Computed values

compound; case; method; remark; electronic energy of the first transition state relative to the separated reactants (Ge-F forms and Ge-Ge breaks) [kJ/mol]; electronic energy of TS2 (Ge–O bond formation) relative to separated reactants [kJ/mol]
Ge-Ge bond cleavage by F⁻ in the germanium cluster model GeH2(GeH3)-GeH3 in water; extra explicit H2O: 4, etchant: 1 mol/L, pathway: direct, no adduct; ωB97M-V/SMD//B3LYP-D4; "this method missed its lab check; no saddle was found, so a constrained structure stands in for it"; 89.5; 86.8